DFT results

Formula; Symmetry; Case; Method; Result; measured
Rh2IrPt4Cu2; Immm, no. 71; -; r2SCAN+rVV10; "density 17.29 g/cm³; cohesive energy 5.84 eV/atom; states at Fermi level 1.035 per eV per atom"; -
RbB3O5; P41, no. 76; -; DFT (r2SCAN); "density 2.55 g/cm³; energy above competing phases 34 meV/atom; cohesive energy 6.27 eV/atom"; -
SrBeAsP; P21/m; -; DFT (r2SCAN); "density 4.21 g/cm³; energy above competing phases 27 meV/atom; cohesive energy 3.81 eV/atom; states at Fermi level 0.01 per eV per atom"; -
Hg5Re2O10; P21/c, no. 14; -; r2SCAN+rVV10; "density 8.77 g/cm³; energy above competing phases -30 meV/atom; cohesive energy 3.98 eV/atom"; -
Rb2CaBiI; P4/nmm; -; rev-vdW-DF2; "density 3.97 g/cm³; energy above competing phases 29 meV/atom"; -
NaLi4; I4/m; -; DFT (PBE); "density 0.72 g/cm³; energy above competing phases 28 meV/atom; cohesive energy 1.47 eV/atom; states at Fermi level 0.49 per eV per atom"; -
TlF; P4/nmm, no. 129; -; r2SCAN+rVV10; "density 9.12 g/cm³; energy above competing phases -237 meV/atom; cohesive energy 3.51 eV/atom"; TlF (Pbcm): density = 8.23 g/cm³ (277 K), cohesive energy = 582 kJ/mol (heats of formation)
CsH2PO4; P21; -; r2SCAN+rVV10; "density 3.39 g/cm³; energy above competing phases -15 meV/atom; cohesive energy 4.55 eV/atom"; CsH2PO4 (P21/m): density = 3.304 g/cm³ (298 K)
TiPd3Zn2H; P4/mmm, no. 123; -; DFT (r2SCAN); "density 9.39 g/cm³; energy above competing phases 65 meV/atom; cohesive energy 3.71 eV/atom; states at Fermi level 0.42 per eV per atom"; -
Cs2KSb; P63/mmc, no. 194; -; r2SCAN+rVV10; "density 3.60 g/cm³; energy above competing phases 13 meV/atom; cohesive energy 1.89 eV/atom"; -
Mg2In3N2; I4/mmm, no. 139; -; r2SCAN+rVV10; "density 5.12 g/cm³; cohesive energy 3.41 eV/atom; states at Fermi level 0.216 per eV per atom"; -
TaO2F; Pmma; -; r2SCAN+rVV10; "density 6.48 g/cm³; cohesive energy 6.99 eV/atom"; -
Na2Mg(PO4)F; Pbcn, no. 60; -; DFT (r2SCAN); "density 2.96 g/cm³; energy above competing phases -34 meV/atom; cohesive energy 4.96 eV/atom"; -
ScGeTe3; R-3, no. 148; -; r2SCAN+D4; "density 5.29 g/cm³; energy above competing phases -36 meV/atom"; -
ScZr2Tc; Fm-3m, no. 225; -; DFT (r2SCAN); "density 6.81 g/cm³; energy above competing phases 150 meV/atom; cohesive energy 5.50 eV/atom; states at Fermi level 1.35 per eV per atom"; -
Na3MgIn4; P4/mmm, no. 123; -; DFT (r2SCAN); "density 4.54 g/cm³; energy above competing phases 59 meV/atom; cohesive energy 1.99 eV/atom; states at Fermi level 0.42 per eV per atom"; -
MgWP2; R-3m, no. 166; -; r2SCAN+rVV10; "density 6.96 g/cm³; energy above competing phases 53 meV/atom; cohesive energy 4.86 eV/atom"; -
NbIBrCl3; P21, no. 4; -; r2SCAN+rVV10; "density 3.49 g/cm³; energy above competing phases 57 meV/atom; cohesive energy 3.47 eV/atom"; -
tetragonal Mg2TiO4; -; -; DFT (r2SCAN); "density 3.55 g/cm³; energy above competing phases 5 meV/atom; cohesive energy 5.94 eV/atom"; density = 3.52 g/cm³ (tetragonal)
La6InAl; P4/mmm, no. 123; -; r2SCAN+rVV10; "density 6.49 g/cm³; cohesive energy 4.28 eV/atom; states at Fermi level 1.531 per eV per atom"; -
LiCuO2; P41212, no. 92; -; r2SCAN+rVV10; "density 4.90 g/cm³; energy above competing phases -69 meV/atom; cohesive energy 4.18 eV/atom"; -
CaLu2Po4; Cmmm, no. 65; -; r2SCAN+rVV10; "density 8.58 g/cm³; cohesive energy 4.23 eV/atom; states at Fermi level 0.023 per eV per atom"; -
LiWN2H2; P3m1; -; vdW-DF3-opt2; density 6.93 g/cm³; -
Mg2Zn2Ta2O9; P-3, no. 147; ISPIN = 1; r2SCAN+rVV10; "density 7.06 g/cm³; cohesive energy 6.03 eV/atom"; -